Computed values

RhSrP (space group P2_13)
functional: r2SCAN
absorption of a small sphere in water (400 to 700 nm): 18 μm²/μm³
absorption of a small sphere in water (700 to 1350 nm): 6.8 μm²/μm³